Computed values

Li2MnF6 [P-3m1] by DFT-HSE06 → calculated band gap 5.13 eV
La$_{2}$EuB$_{10}$O$_{19}$ [C2, monoclinic] by DFT-HSE06 → calculated band gap 2.97 eV
Ba3Al10GeO20 [C2/m] by DFT-HSE06 → calculated band gap 6.27 eV
C$_{13}$H$_{19}$NO$_{2}$ [Cc, monoclinic] by DFT-HSE06 → calculated band gap 4.86 eV
Na$_{6}$H$_{5}$F [C2/m, monoclinic] by DFT-HSE06 → calculated band gap 5.23 eV
Rh$_{5}$Pt$_{6}$Cu [Immm, orthorhombic] by DFT-r2SCAN → calculated band gap 0.00 eV
Ba5BiP2 [I4/mcm] by DFT-HSE06 → calculated band gap 0.07 eV
CoCl$_{3}$F$_{4}$ [P-1, triclinic] by DFT-HSE06 → calculated band gap 0.49 eV
Tl$_{2}$Pt$_{5}$S$_{6}$ [P2$_{1}$/c, monoclinic] by DFT-r2SCAN → calculated band gap 1.17 eV
Ca6CrN5 [P63/mcm] by DFT-HSE06 → calculated band gap 2.02 eV
Al$_{2}$(HPO$_{3}$)$_{3}$ [P6$_{3}$/m, hexagonal] by DFT-r2SCAN → calculated band gap 7.27 eV
RhGeTe [Pbca, orthorhombic] by DFT-HSE06 → calculated band gap 0.66 eV